Compound	Space group	Case	Functional	Remark	Result
N5Sc6	C2/m	-	DFT (PBEsol)	-	DOS within ~0.4 eV of E_F 0.245 states/eV per atom
Bi4Ni(100) surface	P4/nbm	t_film = 9.7 Å	hybrid DFT (HSE06)	-	calculated electronic band gap 0.0 eV
Ti5CN4	I4/mmm	-	DFT (PBEsol)	-	DOS within ~0.4 eV of E_F 0.380 states/eV per atom
RbSb(001) surface	P2_12_12_1	t_film = 6.4 Å	DFT (r2SCAN)	-	ionization potential (IP) 2.3 eV
TaW2SnS8	Imm2	neutral F interstitial, 24-atom cell	SOGGA11	doubtful: the cells may differ in a second way, such as a distortion that only some of them made, so their differences needn't come from the stated change	DOS within ~0.4 eV of E_F 0.104 states/eV per atom
bismuth phosphate(100) surface	Cmcm	t_film = 3.5 Å	PBEsol+D3(BJ)	doubtful: it includes the strain energy of another functional's geometry	surface energy σ 0.6 J/m^2
Al2CrMn2Mo2W	P-4m2	-	DFT (r2SCAN)	doubtful	volume 15 Å³/atom
BaPt2Ga2	P4/nmm	neutral Ba vacancy, 30-atom cell, from the pure elements	DFT (r2SCAN)	-	ΔE_f 3.5 eV
AlGaO4Zn	Imma	-	DFT (PBEsol)	-	volume 10 Å³/atom
Al4Co3Ni2Ru3(100) surface	P2/m	t_film = 6.1 Å	DFT (PBEsol)	-	total magnetic moment per atom 0.4 Bohr magnetons per atom
HfZr4TiN6	P3m1	Se substituting for N (site 1 of 6), 1 in 18	DFT (PBEsol)	-	substitution energy E_sub 3.4 eV
CaPZr(100) surface	P4/nmm	t_film = 18.5 Å	DFT (r2SCAN)	-	calculated electronic band gap 0.0 eV
CrCs4Te4(110) surface	I-42m	t_film = 15.9 Å	DFT (r2SCAN)	-	average nearest-neighbor distance 3.115 Å; extent of the slab's atomic coordinates along the surface normal 15.39 Å; minimum distance between any two atoms 2.519 Å
BaMnAs2O8	C2/m	(100) surface, 12.1 Å film	r2SCAN+rVV10	not the ground state	electron affinity 6.1 eV
Mo2Se5Ta2Te3	P3m1	iodine dopant on a tellurium site (site 1 of 3), 1/9 substitution	hybrid DFT (HSE06)	-	DOS within ~0.4 eV of E_F 0.208 states/eV per atom; largest atomic spin magnetic moment 0.485 μB
In2GaAs2Sb	P1	neutral Sb vacancy (next to 1 Ga and 3 In), 36-atom cell	hybrid DFT (HSE06)	-	calculated max. energy gap near E_F 0.592 eV; calculated HOMO-LUMO gap 0.000 eV
Ti3ZnC2	P63/mmc	neutral Ti vacancy (6-fold site), 48-atom cell	DFT (r2SCAN)	-	mean outward relaxation of the nearest neighbours around the defect 0.101 Å; maximum atomic displacement in the host lattice 0.104 Å
Cd2MgO4Zn	P3m1	neutral cadmium vacancy defect (site 3 of 4), 48-atom supercell	DFT-LDA	doubtful: the moment doesn't fit the electron count, so bands are partly filled on this k-mesh	cell spin magnetic moment 1.446 μB; largest atomic spin magnetic moment 0.380 μB
CuPt2	-	thin (0001)-oriented layer, approximately 13 Å thick	MS0	-	WF 5.8 eV
BiSbTi2	P2_1	-	MS2	doubtful: it includes the strain energy of another functional's geometry	mixing enthalpy with respect to P213 TiBi and P213 TiSb 7.253 meV atom⁻¹
IrNi2PdSi2	P4mm	neutral palladium-on-iridium antisite defect, 24-atom supercell	DFT (r2SCAN)	-	DOS within ~0.4 eV of E_F 0.301 states/eV per atom
Al6Ge4PtY2	R-3m	neutral platinum vacancy defect, 52-atom cell, μ_i = μ_i(pure element)	SOGGA11	doubtful: it includes the strain energy of another functional's geometry	ΔE_f 4.7 eV
Al4C5Zr2	R-3m	molybdenum dopant on a zirconium site, 1/6 substitution	SevenNet-0 (machine-learned potential)	-	substitution energy E_sub 2.2 eV
Ca3WN3	P63/m	-	DFT-LDA	doubtful: it includes the strain energy of another functional's geometry	E_form -1.3 eV/atom
In5AlAs3PSb2	Pm	-	PET-OMAD-S (machine-learned potential)	-	volume 29 Å³/atom
Ga4N3P	I-42m	neutral nitrogen vacancy defect (site 2 of 2), 32-atom supercell	hybrid DFT (HSE06)	doubtful: the moment doesn't fit the electron count, so bands are partly filled on this k-mesh	calculated max. energy gap near E_F 0.288 eV; calculated HOMO-LUMO gap 0.000 eV; cell spin magnetic moment 0.750 μB; largest atomic spin magnetic moment 0.066 μB
Ba4SeTe3	Cmmm	-	HLE17	doubtful	m_e* 0.49 m_0
Mo2Pd3	I4/mmm	(001) surface, 9.9 Å film	vdW-DF3-opt2	-	DOS within ~0.2 eV of E_F 0.880 states/eV per atom
LiLuSTe	P3m1	-	PET-OMAD-S+D3(BJ) (machine-learned potential)	-	K_0 46 GPa
CaCuSn(10-10) surface	P-62m	t_film = 19.1 Å	optB88-vdW	-	WF 2.5 eV
CuNiSiSr	P-6m2	-	DFT-LDA	-	DOS within ~0.4 eV of E_F 0.490 states/eV per atom
Cu7O12Sr	Im-3	neutral oxygen vacancy defect, 40-atom supercell	DFT (r2SCAN)	-	DOS within ~0.4 eV of E_F 0.432 states/eV per atom